DFT results

According to ωB97M-V//ωB97X-D3(BJ), dissociative electron attachment to gas-phase BiBr3 yielding Br⁻ and BiBr2 (remark: not checked against measurements) has a thermodynamic energy threshold E_thr at 0 K of -0.80 eV.
According to CCSD(T)//ωB97X-D3(BJ), the dissociative (e,2e) reaction of gas-phase RuF3(OH) leading to neutral RuF2(OH) and the F⁺ ion (remark: not checked against measurements; a ground state's spin is unsure) has a thermodynamic energy threshold E_thr at 0 K of 20.82 eV.
At the r2SCAN-D4//ωB97X-D3(BJ) level, the gas-phase dissociative electron attachment e⁻ + Zn(OtBu)2 → Zn(OtBu) + OtBu⁻ (remark: not checked against measurements) shows a thermodynamic energy threshold E_thr at 0 K of 1.82 eV.
According to CCSD(T)//ωB97X-D3(BJ), the gas-phase dissociative electron attachment e⁻ + GeMe2I2 → GeMe2I + I⁻ (remark: not checked against measurements) has a thermodynamic energy threshold E_thr at 0 K of -0.05 eV.
According to B2GP-PLYP-D3(BJ)//ωB97X-D3(BJ), the reaction AsO2(OH)(g) + e⁻ → AsO(OH)⁻(g) + O(g) (remark: not checked against measurements) has a thermodynamic energy threshold E_thr at 0 K of 1.94 eV.
At the B2GP-PLYP-D3(BJ)//ωB97X-D3(BJ) level, dissociative ionization of gas-phase GaCl(OH) by electron impact to give Ga(OH)⁺ + Cl + 2e⁻ (remark: not checked against measurements) shows a thermodynamic energy threshold E_thr at 0 K of 11.69 eV.
At the CCSD(T)//ωB97X-D3(BJ) level, the gas-phase dissociative electron attachment e⁻ + nHexNH2 → CH3CH2CH2CH2CH2CH2 + NH2⁻ (parent molecule: hexylamine) (remark: not checked against measurements) shows a thermodynamic energy threshold E_thr at 0 K of 2.88 eV.
At the PBE0-D3(BJ)//ωB97X-D3(BJ) level, gas-phase Cl⁺ formation via e⁻ + HfCl → Hf + Cl⁺ + 2e⁻ (remark: not checked against measurements; an atom's spin-orbit lowering may be too small) shows a thermodynamic energy threshold E_thr at 0 K of 18.02 eV.
At the B2GP-PLYP-D3(BJ)//ωB97X-D3(BJ) level, dissociative electron attachment to gas-phase IrH(CO)3 yielding H⁻ and Ir(CO)3 (remark: not checked against measurements) shows a thermodynamic energy threshold E_thr at 0 K of 2.79 eV.
At the PBE0-D3(BJ)//ωB97X-D3(BJ) level, the gas-phase dissociative ionization e⁻ + Hf(NH2)(NMe2) → Hf(NH2) + NMe2⁺ + 2 e⁻ (remark: not checked against measurements; a ground state's spin is unsure; the ion is taken intact, though it has a lower isomer) shows a thermodynamic energy threshold E_thr at 0 K of 12.53 eV.
At the r2SCAN-D4//ωB97X-D3(BJ) level, the gas-phase dissociative electron attachment e⁻ + SiMe3(OMe) → SiMe3 + OCH3⁻ (remark: not checked against measurements) shows a thermodynamic energy threshold E_thr at 0 K of 3.31 eV.
According to CCSD(T)//ωB97X-D3(BJ), the gas-phase ion-pair formation e⁻ + GeMe3(NH2) → GeMe2(NH2)⁺ + CH3⁻ + e⁻ (remark: not checked against measurements) has a thermodynamic energy threshold E_thr at 0 K of 9.27 eV.
According to PBE0-D3(BJ)//ωB97X-D3(BJ), the gas-phase dissociative electron attachment e⁻ + SiEt(NMe2) → Si(NMe2) + C2H5⁻ (remark: not checked against measurements) has a thermodynamic energy threshold E_thr at 0 K of 3.14 eV.
According to B2GP-PLYP-D3(BJ)//ωB97X-D3(BJ), the gas-phase dissociative electron attachment e⁻ + Si(CH2Ph)(OMe)3 → Si(OMe)3 + CH2Ph⁻ (remark: not checked against measurements) has a thermodynamic energy threshold E_thr at 0 K of 2.76 eV.
At the PBE0-D3(BJ)//ωB97X-D3(BJ) level, the gas-phase ion-pair formation e⁻ + ZnCl2 → ZnCl⁺ + Cl⁻ + e⁻ (remark: not checked against measurements) shows a thermodynamic energy threshold E_thr at 0 K of 9.77 eV.
At the PBE0-D3(BJ)//ωB97X-D3(BJ) level, the gas-phase dissociative ionization e⁻ + Ta(NEt)H3 → TaH3⁺ + NEt + 2 e⁻ (remark: not checked against measurements) shows a thermodynamic energy threshold E_thr at 0 K of 14.20 eV.
At the r2SCAN-D4//ωB97X-D3(BJ) level, dissociative ionization of gas-phase MoOF3 by electron impact to give MoF3⁺ + O + 2e⁻ (remark: not checked against measurements) shows a thermodynamic energy threshold E_thr at 0 K of 15.57 eV.
At the ωB97M-V//ωB97X-D3(BJ) level, the gas-phase dissociative electron attachment e⁻ + Zn(NEtMe) → Zn + NEtMe⁻ (remark: not checked against measurements) shows a thermodynamic energy threshold E_thr at 0 K of -0.22 eV.
At the r2SCAN-D4//ωB97X-D3(BJ) level, the gas-phase dissociative electron attachment e⁻ + GeCl3(StBu) → GeCl2(StBu) + Cl⁻ (remark: not checked against measurements) shows a thermodynamic energy threshold E_thr at 0 K of 0.10 eV.
At the CCSD(T)//ωB97X-D3(BJ) level, the dissociative (e,2e) reaction of gas-phase SiCl(NCO) leading to neutral Si(NCO) and the Cl⁺ ion (remark: not checked against measurements) shows a thermodynamic energy threshold E_thr at 0 K of 17.32 eV.
According to ωB97M-V//ωB97X-D3(BJ), the gas-phase dissociative electron attachment e⁻ + V(OiPr) → V⁻ + OiPr (remark: not checked against measurements) has a thermodynamic energy threshold E_thr at 0 K of 3.32 eV.
At the ωB97M-V//ωB97X-D3(BJ) level, the gas-phase dissociative electron attachment e⁻ + GeMe2Cl → GeMeCl⁻ + CH3 (remark: not checked against measurements) shows a thermodynamic energy threshold E_thr at 0 K of 0.69 eV.
At the PBE0-D3(BJ)//ωB97X-D3(BJ) level, the reaction BFBr(g) + e⁻ → BBr⁻(g) + F(g) (remark: not checked against measurements) shows a thermodynamic energy threshold E_thr at 0 K of 5.30 eV.
At the PBE0-D3(BJ)//ωB97X-D3(BJ) level, the dissociative (e,2e) reaction of gas-phase ScHCl2 leading to neutral ScCl2 and the H⁺ ion (remark: not checked against measurements) shows a thermodynamic energy threshold E_thr at 0 K of 16.58 eV.